Calculated properties

When the etch step (*O)2SiF2 + HF(g) + HF(g) → (*O)SiF3 + *OH + HF(g) (HF breaking the Si-O back bond, with a second HF as the proton's relay; once the site has reacted with 1 HF) on amorphous SiO2 terminated with free OH groups at 1.4 per nm² (reacting Si: initial d(Si-F) = 1.58, 1.58 Å, d(Si-O) = 1.59, 1.60 Å, 1.60 Å bond broken, 1.45 nm² supercell) is calculated with HSE06-D3(BJ)//r2SCAN+rVV10 with a ωB97M-V cluster correction (remark: not checked against measurements; a lower adsorbed state, with the proton already passed, may exist; one patch of a glass that a learned potential made; one site of one small amorphous model; the surface is metastable, as it has a lower form), the co-adsorption energy of both molecules before reaction (negative if bound) is -0.83 eV.
When the etch step (*Si)2(*SiH)GeF + HF(g) + H2O(g) → (*Si)(*SiH)GeF2 + *SiH + H2O(g) (HF breaking the Ge-Si back bond, with H2O as the proton's relay; Ge in place of the reacting Si atom) on dimer-reconstructed Si(100)-(2×1) surface with each dimer atom capped by one H (surface area of 1.18 nm² per cell) is calculated with r2SCAN+rVV10 (remark: not checked against measurements), the co-adsorption energy of both molecules before reaction (negative if bound) is -1.05 eV, the reaction energy (from the separated reactants to the separated products) is -0.07 eV, the reaction energy (from the separated reactants to the adsorbed products, before desorption) is -0.54 eV and the desorption energy of the gaseous product is 0.47 eV.